DFT results

When decomposition of adsorbed Zn(C2H5)Cl to adsorbed ZnCl and adsorbed C2H5 on the Ir(111) surface is calculated with harmonic transition-state theory on optB88-vdW//rev-vdW-DF2 (remark: the same calculation in rev-vdW-DF2 missed its lab check on barriers; a bond is so stretched that an adsorbate may be little more than its pieces), the log10 of the rate constant of the forward reaction in s⁻¹ at 200 °C is 7.6, the log10 of the rate constant of the forward reaction in s⁻¹ at 300 °C is 8.2 and the log10 of the rate constant of the forward reaction in s⁻¹ at 400 °C is 8.7.

When the reaction Rh(Me-amd)(CO)2* → Rh(CO)2* + Me-amd* on Rh(111) precovered with 1.9 Me-amd per nm² (1.57 nm² cell, Me-amd: N,N'-dimethylacetamidinate) is calculated with harmonic transition-state theory on RPBE//rev-vdW-DF2 (remark: the saddle has no imaginary mode on a rigid slab; the saddle is mainly another motion than the bond's breaking; may be too fast, as any rise to the separated fragments isn't counted), the log10 of the rate constant of the forward reaction in s⁻¹ at 200 °C is 12.4, the log10 of the rate constant of the forward reaction in s⁻¹ at 300 °C is 12.5, the log10 of the rate constant of the forward reaction in s⁻¹ at 400 °C is 12.5 and the decadic logarithm of the reactive sticking coefficient at 300 °C in the absence of blocking by the layer is -7.9.